Computed values

monoclinic tetracyanoethylene (C6N4) (P2_1/c, no. 14), (10-2) slab by r2SCAN+rVV10 -> ionization energy 8.32 eV
tetragonal MgHg2Cd2Te5 (I-4m2, no. 119) by DFT-HSE06 -> calculated least direct gap 1.05 eV